DFT results

ScTiTa2C3N (space group P4/nmm), (001) surface, slab: large | RPBE | adsorption energy of O by RPBE 1.31 eV
Sr$_3$ZnTe$_4$ (space group P$\bar{4}$2$_1$c, no. 114), neutral point defect $\mathrm{V_{Te}}$, tellurium chemical potential at its upper limit | HSE06 hybrid DFT | defect formation energy 3.41 eV
Ba2GeS4 (space group Pnma) | r2SCAN meta-GGA | energy of formation -1.70 eV/atom
ZrPd$_2$Pt (space group Cmcm, no. 63) | r2SCAN meta-GGA | density 12.88 g/cm³ | energy above competing phases -22 meV/atom | cohesive energy 5.86 eV/atom | states at Fermi level 0.17 per eV per atom
Sr$_3$SnTe$_4$ (space group Cmmm, no. 65), (021)-oriented surface | r2SCAN meta-GGA | surface energy 0.28 J/m2
Mg$_3$Zn$_2$O$_5$ (space group R$\bar{3}$m, no. 166) | HSE06 hybrid DFT | calculated band gap 4.75 eV
NbRuAs (space group F$\bar{4}$3m, no. 216) | HSEsol | volume 16.8 Å³/atom
La$_8$Pd$_9$Se$_{12}$ (space group I$\bar{4}$2d, no. 122) | r2SCAN meta-GGA | shear modulus 30 GPa | Young's modulus 79 GPa
GdCu2O4 (space group C2/c) | r2SCAN meta-GGA | energy of formation -1.86 eV/atom
PtZn3 (space group Pm-3m), species: H2S | r2SCAN meta-GGA | energy given off on taking up H2S 1.46 eV per molecule | mass that the first step takes up as H2S 8.7 %
Pt$_8$Ag (space group P$\bar{3}$1m, no. 162), (2$\bar{1}$$\bar{1}$1)-oriented surface | r2SCAN meta-GGA | surface energy 1.57 J/m2
NiAs-type manganese monotelluride, (11$\bar{2}$2)-oriented surface | r2SCAN meta-GGA (remark: may be polar) | surface energy 0.71 J/m2
LiGdHg$_{30}$Se$_8$S$_{24}$ (space group P1, no. 1) | r2SCAN+rVV10 | energy of formation -0.30 eV/atom
KC$_6$ (space group P6$_3$/mmc, no. 194), (0001)-oriented surface | r2SCAN meta-GGA | work function 2.45 eV
W13PbAs2 (space group P4/mmm) | r2SCAN meta-GGA | density 16.82 g/cm³ | energy above competing phases 66 meV/atom | cohesive energy 6.98 eV/atom | states at Fermi level 0.47 per eV per atom
Sr$_2$Ag$_7$Se$_6$ (space group P$\bar{3}$1m, no. 162) | r2SCAN meta-GGA | volume 23.8 Å³/atom